Calculations on the gas-phase reaction Ru(PF3)5 → Ru(PF3)4 + PF3 with a collision-limit estimate on r2SCAN-D4//PBE0-D3(BJ) with Lindemann falloff (remark: not checked against measurements) yield a log10 of an upper bound on the rate constant in s⁻¹ (300 °C, in 100 Pa of N2) of 2.9. With a collision-limit estimate on r2SCAN-D4//PBE0-D3(BJ) with Lindemann falloff, we obtain for the gas-phase reaction Al(CH3O)Cl2 → Al(HCHO)Cl2 + H (remark: not checked against measurements) a log10 of an upper bound on the rate constant in s⁻¹ (300 °C, in 100 Pa of N2) of -17.0. Calculations on the gas-phase reaction RuO3 → RuO2 + O with a collision-limit estimate on CCSD(T)//PBE0-D3(BJ) with Lindemann falloff (remark: not checked against measurements; the products need a change of spin) yield a log10 of an upper bound on the rate constant in s⁻¹ (300 °C, in 100 Pa of N2) of -26.6. With a collision-limit estimate on ωB97M(2)//PBE0-D3(BJ) with Lindemann falloff, we obtain for the gas-phase reaction CH2CHCHCCH2 → CH2CHCHCCH + H (remark: not checked against measurements) a log10 of an upper bound on the rate constant in s⁻¹ (300 °C, in 100 Pa of N2) of -14.9. With a collision-limit estimate on CCSD(T)//PBE0-D3(BJ) with Lindemann falloff, we obtain for the gas-phase reaction SiI3CH3 → CH3 + SiI3 (remark: not checked against measurements) a log10 of an upper bound on the rate constant in s⁻¹ (300 °C, in 100 Pa of N2) of -13.6. Calculations on the gas-phase reaction HfBr4 → HfBr3 + Br with a collision-limit estimate on PBE0-D3(BJ) with Lindemann falloff (remark: not checked against measurements) yield a log10 of an upper bound on the rate constant in s⁻¹ (300 °C, in 100 Pa of N2) of -22.1. Calculations on the gas-phase reaction AlH2(N(CH3)2) → AlH2(CH3NCH2) + H with a collision-limit estimate on ωB97M(2)//PBE0-D3(BJ) with Lindemann falloff (remark: not checked against measurements) yield a log10 of an upper bound on the rate constant in s⁻¹ (300 °C, in 100 Pa of N2) of -17.3. With a collision-limit estimate on ωB97M-V//PBE0-D3(BJ) with Lindemann falloff, we obtain for the gas-phase reaction BH3 → BH2 + H (remark: not checked against measurements) a log10 of an upper bound on the rate constant in s⁻¹ (300 °C, in 100 Pa of N2) of -28.8. With a collision-limit estimate on PBE0-D3(BJ) with Lindemann falloff, we obtain for the gas-phase reaction CH3N(CH3)CHCH2 → CH3NCHCH2 + CH3 (remark: not checked against measurements) a log10 of an upper bound on the rate constant in s⁻¹ (300 °C, in 100 Pa of N2) of -6.9. With a collision-limit estimate on ωB97M-V//PBE0-D3(BJ) with Lindemann falloff, we obtain for the gas-phase reaction SiCl3CH2CHCH2 → CH2CHCH2 + SiCl3 (remark: not checked against measurements) a log10 of an upper bound on the rate constant in s⁻¹ (300 °C, in 100 Pa of N2) of -11.0. Calculations on the gas-phase reaction ZrI3 → ZrI2 + I with a collision-limit estimate on ωB97M(2)//PBE0-D3(BJ) with Lindemann falloff (remark: not checked against measurements; a ground state's spin is unsure) yield a log10 of an upper bound on the rate constant in s⁻¹ (300 °C, in 100 Pa of N2) of -19.1. With a collision-limit estimate on ωB97M(2)//PBE0-D3(BJ) with Lindemann falloff, we obtain for the gas-phase reaction CH2C(NH2)NH2 → CH2CNH2 + NH2 (remark: not checked against measurements) a log10 of an upper bound on the rate constant in s⁻¹ (300 °C, in 100 Pa of N2) of -19.7. Calculations on the gas-phase reaction Al(CH3O)Cl2 → AlCl2 + CH3O with a collision-limit estimate on r2SCAN-D4//PBE0-D3(BJ) with Lindemann falloff (remark: not checked against measurements) yield a log10 of an upper bound on the rate constant in s⁻¹ (300 °C, in 100 Pa of N2) of -21.6. With a collision-limit estimate on ωB97M(2)//PBE0-D3(BJ) with Lindemann falloff, we obtain for the gas-phase reaction AlH(CH3)Cl → AlH(CH3) + Cl (remark: not checked against measurements) a log10 of an upper bound on the rate constant in s⁻¹ (300 °C, in 100 Pa of N2) of -29.9. Calculations on the gas-phase reaction AlBr2I → AlBrI + Br with a collision-limit estimate on ωB97M(2)//PBE0-D3(BJ) with Lindemann falloff (remark: not checked against measurements) yield a log10 of an upper bound on the rate constant in s⁻¹ (300 °C, in 100 Pa of N2) of -23.0. Calculations on the gas-phase reaction ZnI2 → ZnI + I with a collision-limit estimate on ωB97M-V//PBE0-D3(BJ) with Lindemann falloff (remark: not checked against measurements) yield a log10 of an upper bound on the rate constant in s⁻¹ (300 °C, in 100 Pa of N2) of -16.0. Calculations on the gas-phase reaction Al(iPr-amd)(CH3)2 → Al(CH3)3 + CH3CH(CH3)NCNCH(CH3)CH3 (iPr-amd: N,N'-diisopropylacetamidinate) with transition-state theory on ωB97M(2)//PBE0-D3(BJ) with Lindemann falloff (remark: the same calculation in ωB97M-V missed its lab check on main-group rates; the saddle lies below the separated products; a bond opens before this saddle, over an unknown barrier) yield a log10 of an upper bound on the rate constant in s⁻¹ (300 °C, in 100 Pa of N2) of -9.7. With a collision-limit estimate on r2SCAN-D4//PBE0-D3(BJ) with Lindemann falloff, we obtain for the gas-phase reaction AlH2Cl → AlHCl + H (remark: not checked against measurements) a log10 of an upper bound on the rate constant in s⁻¹ (300 °C, in 100 Pa of N2) of -18.2. Calculations on the gas-phase reaction Al(CH3CH(CH2)CH3)2(EtCp) → Al(CH3CH(CH2)CH3)(EtCp)(CH3) + CH3CHCH2 with transition-state theory on r2SCAN-D4//PBE0-D3(BJ) with Lindemann falloff (remark: the same calculation in ωB97M-V missed its lab check on main-group rates; a bond opens before this saddle, over an unknown barrier) yield a log10 of an upper bound on the rate constant in s⁻¹ (300 °C, in 100 Pa of N2) of -1.6. Calculations on the gas-phase reaction BHCl2 → BHCl + Cl with a collision-limit estimate on ωB97M-V//PBE0-D3(BJ) with Lindemann falloff (remark: not checked against measurements) yield a log10 of an upper bound on the rate constant in s⁻¹ (300 °C, in 100 Pa of N2) of -34.1. With a collision-limit estimate on r2SCAN-D4//PBE0-D3(BJ) with Lindemann falloff, we obtain for the gas-phase reaction Al(dmap)I2 → AlI2 + dmap (dmap: 1-dimethylamino-2-propoxide) (remark: not checked against measurements) a log10 of an upper bound on the rate constant in s⁻¹ (300 °C, in 100 Pa of N2) of -26.7. Calculations on the gas-phase reaction MoH2Cp2 → MoHCp2 + H with a collision-limit estimate on PBE0-D3(BJ) with Lindemann falloff (remark: not checked against measurements) yield a log10 of an upper bound on the rate constant in s⁻¹ (300 °C, in 100 Pa of N2) of -7.4. With a collision-limit estimate on CCSD(T)//PBE0-D3(BJ) with Lindemann falloff, we obtain for the gas-phase reaction SiH2I2 → SiHI2 + H (remark: not checked against measurements) a log10 of an upper bound on the rate constant in s⁻¹ (300 °C, in 100 Pa of N2) of -18.2. With a collision-limit estimate on ωB97M-V//PBE0-D3(BJ) with Lindemann falloff, we obtain for the gas-phase reaction Hhfac → hfac + H (Hhfac: hexafluoroacetylacetone (enol), hfac: hexafluoroacetylacetonate) (remark: not checked against measurements) a log10 of an upper bound on the rate constant in s⁻¹ (300 °C, in 100 Pa of N2) of -20.4.